First-principles data

We ran harmonic transition-state theory on RPBE//rev-vdW-DF2 on the reaction Ir(CH2CHCHCH2)(Cp)* → Ir(cyclo[CCHCHCHCH])(CH2CHCHCH2)* + H* on Ir(100) and found that its log10 of the reaction probability per collision from the gas (300 °C) is -8.4.
We ran harmonic transition-state theory on RPBE//rev-vdW-DF2 on the reaction Ru(C2H5)Cp(CO)2* → Ru(C2H5)Cp(CO)* + CO* on Ru(0001) precovered with 7.5 CO per nm² (periodic surface cell of 1.59 square nanometres) (remark: may be too fast, as any rise to the separated fragments isn't counted) and found that its log10 of the reaction probability per collision from the gas (300 °C, if the layer doesn't block it) is -24.1.